Task: estimate the HSE06 hybrid DFT result for a La2Zn3Al6(10-10) slab (#189) (6.7 Å thick film) (remark: doubtful: it includes the strain energy of another functional's geometry).
Answer: surface energy γ 1.26 J m-2

Q: What does HISS give for the (001) face of Mg2GeO4 (magnesium orthogermanate) (#70) (10.8 Å thick film) (remark: doubtful: it includes the strain energy of another functional's geometry)?
A: The surface energy γ is 1.18 J m-2.